Calculated properties

| crystal | system | theory | remark | result |
|---|---|---|---|---|
| aqueous cleavage of the Sn-O bond of Sn(CH3)(OH)2-OSn(OH)2CH3 (a cluster model of a tin-oxo resist) by two HF | 3 additional H2O treated explicitly, pre-associated etchant at 1 mol dm⁻³, initial addition of the new group to the metal as an alternative to the lowest route found | PBE0-D3(BJ)/SMD//B3LYP-D4 | this method missed its lab check; rough, as a constrained structure stands in for a saddle; the metal has fewer neighbors than in many solids, so may react far more easily than its film; the metal may hold too few waters; ωB97M-V's barriers on metals are below measured ones; forms with a further bridge, which can be much lower, were left out | largest free energy barrier at 25 °C measured from the reactants or any preceding minimum 32.8 kJ mol⁻¹ |
| HF<sub>2</sub>⁻ attack in water that opens the SiF<sub>2</sub>O(SiH<sub>2</sub>O)<sub>2</sub> ring (a cluster mimicking strained SiO<sub>2</sub>) at the Si–O bond of SiF<sub>2</sub>-O | 3 additional explicit water molecules, 1 M etchant, associative mechanism, second alternative to the lowest pathway found | ωB97M-V/C-PCM//B3LYP-D4 | this method missed its lab check | largest free energy barrier at 25 °C measured from the reactants or any preceding minimum 29.1 kJ mol⁻¹ |
| F⁻ attack on a SiF<sub>3</sub>-OSi(OH)<sub>3</sub> cluster representing SiO<sub>2</sub> with Si–O bond rupture in aqueous medium | associative pathway, 3 additional explicit waters, etchant concentration 1 mol/L | ωB97M-V/C-PCM//B3LYP-D4 | this method missed its lab check | largest free energy barrier at 25 °C measured from the reactants or any preceding minimum 49.3 kJ mol⁻¹; log10 of the pseudo-first-order Eyring rate constant per bond in s⁻¹ at 25 °C and 1 mol/L etchant 4.2 |
| W-O bond breaking by HF(aq) in WO<sub>3</sub> modeled as a WO<sub>2</sub>(OH)-OWO<sub>2</sub>OH cluster | plus 3 explicit H2O, etchant conc. 1 M, route beginning with attachment of the incoming group to the metal | PBE0-D3(BJ)/SMD//B3LYP-D4 | this method missed its lab check; the metal has fewer neighbors than in many solids, so may react far more easily than its film; the metal may hold too few waters; ωB97M-V's barriers on metals are below measured ones; forms with a further bridge, which can be much lower, were left out | largest free energy barrier at 25 °C measured from the reactants or any preceding minimum 41.4 kJ mol⁻¹; log10 of the pseudo-first-order Eyring rate constant per bond in s⁻¹ at 25 °C and 1 mol/L etchant 5.5 |